rhombohedral Al₇NAs₆ (R3, No. 146) | r²SCAN+D3(BJ)-ATM | volume: 20.2 Å³ per atom
CuHg2GaSe4 (I-4) | GAM (remark: without LO-TO splitting) | top zone-centre optical mode: 206 1/cm
hexagonal ZnTi₅ (P6̄m2, No. 187), lattice fixed to that of MgTi₅ | DFT-LDA | average DOS within approximately ±0.2 eV of the Fermi level: 1.113 states/eV per atom
monoclinic Ba₃Mg₃Pd₃Zn₂Cd (Cm, No. 8) | MACE-MPA-0 (machine-learned potential) | volume: 27.9 Å³ per atom
cubic PtAu₃Al₈ (Pm3̄m, No. 221) | r2SCAN meta-GGA | density: 7.739 g/cc | nearest-neighbor distance averaged over all atoms: 2.560 Å | cell length a: 5.990 Å | Au–neighbour distance averaged over the 8 closest atoms: 2.612 Å | Pt–neighbour distance averaged over the 8 closest atoms: 2.542 Å
monoclinic Ca₂Hf₃O₈ (C2/m, No. 12), sheared by +2.25% between the [100] and [010] axes | MACE-MPA-0 (machine-learned potential) | ΔE vs. the undeformed cell: 0.693 meV/atom | shear component of the stress tensor: 0.688 GPa
triclinic In₆AsP₃Sb₂ (P1, No. 1) | HSE06 hybrid DFT | calculated Eg^dir: 0.483 eV
rhombohedral HgZn₃Se₂Te₂ (R3m, No. 160) | SCAN+rVV10 | enthalpy of formation: -0.44 eV atom⁻¹
orthorhombic SrCu₃O₄ (Cmmm, No. 65), uniaxial strain ∥ [010]: -1.5% | PBEsol+DMFT | maximum long-time d-shell magnetic moment in the paramagnetic phase: 0.464 Bohr magnetons | largest instantaneous d-shell moment m_inst: 0.909 Bohr magnetons | ratio of the quasiparticle effective mass to the band mass: 3.426
PdCuAl2 (P4/mmm) | HSE06 hybrid DFT | average DOS within approximately ±0.2 eV of the Fermi level: 0.165 states/eV per atom | Fermi-surface average of vF: 13.07 10⁵ m/s | Hill-averaged shear modulus GH: 54.38 GPa | VRH Young's modulus: 145.2 GPa | elastic constant C11: 247.5 GPa | elastic constant C12: 56.34 GPa
CuAu2Zn (I-4m2) | HSEsol | calculated bandgap energy: 0.00 eV
monoclinic CaMnTe₂O₈ (C2/m, No. 12) | GGA-PBEsol (remark: doubtful: the cells may differ in a second way, such as a distortion that only some of them made, so their differences needn't come from the stated change; without LO-TO splitting) | top zone-centre optical mode: 801 1/cm
tetragonal ZrCoAl₅ (P4/mmm, No. 123) | HSE06 hybrid DFT | average DOS within approximately ±0.2 eV of the Fermi level: 0.242 states/eV per atom
cubic Sn₆SiO₈ (F4̄3m, No. 216) | rVV10 | Hill-averaged shear modulus GH: 21.20 GPa | VRH Young's modulus: 54.32 GPa | elastic constant C11: 60.11 GPa | elastic constant C12: 32.02 GPa | elastic constant C44: 27.94 GPa | isotropic Poisson ratio (VRH): 0.281
tetragonal BaCaAsF (P4/nmm, No. 129) | r2SCAN meta-GGA | frequency of the lowest Γ-point optical mode (negative values denote imaginary frequencies): 40.22 1/cm
tetragonal TaNbCo₆Al₄ (I4/mmm, No. 139), biaxial ε∥ = -1.5%, (001) plane | r2SCAN meta-GGA | cell length a: 3.878 Å | cell parameter along the c axis: 19.00 Å | density: 8.547 g/cc | nearest-neighbor distance averaged over all atoms: 2.464 Å | shortest bond length from Ta to its first coordination sphere: 2.664 Å | first-shell Ta bond distance (max.): 2.742 Å
ilmenite-type ZnTiO₃, biaxial ε∥ = -1.2%, (0001) plane | r²SCAN+D3(BJ)-ATM (remark: without LO-TO splitting) | top zone-centre optical mode: 725 1/cm
tetragonal BaRuAs (P4/nmm, No. 129) | HSE06 hybrid DFT | enthalpy of formation: -0.82 eV atom⁻¹
tetragonal Co₂Al₃ (I4/mmm, No. 139) | HSE06 hybrid DFT | volume: 12.3 Å³ per atom
MgTiAuZn (F-43m), on the lattice of MgZrAuZn | GGA-PBEsol | frequency of the lowest Γ-point optical mode (negative values denote imaginary frequencies): 80.01 1/cm
tetragonal Sr₂CaGaN₃ (P4/mmm, No. 123), sheared by +3.6% between the [110] and [001] axes | r²SCAN0 | calculated Eg^dir: 1.236 eV | ΔE vs. the undeformed cell: 2.199 meV/atom | shear component of the stress tensor: 1.068 GPa
tetragonal YRhAu₂ (I4/mmm, No. 139) | GGA-PBEsol | Debye temperature ΘD from the average sound velocity: 262.9 K
rhombohedral MgLa₂GeO₆ (R3̄, No. 148), under 10 GPa | DFT-LDA | volume: 10.8 Å³ per atom
RbNaZn2As2 (P-3m1) | GGA-PBEsol | volume: 24.3 Å³ per atom
CsHg2InSe4 (I222) | vdW-DF3-opt2 (remark: doubtful) | reciprocal of the direction-averaged inverse hole effective mass: 1.166 m_0
cubic YTiAl₄ (F4̄3m, No. 216) | GGA-PBEsol | calculated bandgap energy: 0.00 eV
monoclinic ordered Al₀.₅Ga₀.₅N (Cm, No. 8) | SCAN0 | calculated bandgap energy: 5.25 eV
Na3PTe4 (I-43m) | r2SCAN meta-GGA | volume: 30.6 Å³ per atom
orthorhombic Ti₄Pt₃Cu (Pmmm, No. 47) | GGA-PBEsol | frequency of the lowest Γ-point optical mode (negative values denote imaginary frequencies): 55.96 1/cm
triclinic LiAgZnSiSe₃Te (P1, No. 1) | MACE-MPA-0 (machine-learned potential) | volume: 25.5 Å³ per atom
tetragonal KHI₂ (I4/mcm, No. 140), biaxial ε∥ = -1.5%, (001) plane | HSE06 hybrid DFT (remark: without LO-TO splitting) | top zone-centre optical mode: 701 1/cm
rhombohedral ordered In₁.₅Al₀.₅Se₃ (R3, No. 146) | SevenNet-0 (machine-learned potential) (remark: without LO-TO splitting) | top zone-centre optical mode: 245 1/cm